Computed values

gas-phase reaction Sn(OiPr)4 → Sn(OiPr)3 + OiPr | PBE0-D3(BJ) (remark: not checked against measurements) | enthalpy of bond dissociation at 298 K 302.6 kJ mol⁻¹ | ΔS of reaction at T = 298 K and p = 1 bar 208 J/(mol K)
gas-phase reaction SiCl2(NMe3) → SiCl2 + NMe3 | ωB97M-V//PBE0-D3(BJ) (remark: not checked against measurements) | enthalpy of bond dissociation at 298 K 113.5 kJ mol⁻¹ | ΔG<sub>r</sub> at 298 K and 1 bar 63 kJ mol⁻¹ | ΔG<sub>r</sub> at 500 K and 1 bar 29 kJ mol⁻¹ | ΔG<sub>r</sub> at 700 K and 1 bar -4 kJ mol⁻¹
the gas-phase reaction Al(OH)2 → Al(OH) + OH | r2SCAN-D4//PBE0-D3(BJ) (remark: not checked against measurements) | enthalpy of bond dissociation at 298 K 351.4 kJ mol⁻¹
the gas-phase reaction PH2(OSiMe3) → PH2 + OSiMe3 | r2SCAN-D4//PBE0-D3(BJ) (remark: not checked against measurements) | enthalpy of bond dissociation at 298 K 357.1 kJ mol⁻¹